We ran r²SCAN on fcc Rh Σ3(112)[1-10] symmetrical tilt grain boundary with Co solute (solute at the Rh site with the most free volume, 1 atom per 0.71 nm²) (remark: this method missed its lab check) and found that its ΔE_seg (bulk Rh substitutional reference, negative = exothermic segregation) is 0.08 eV.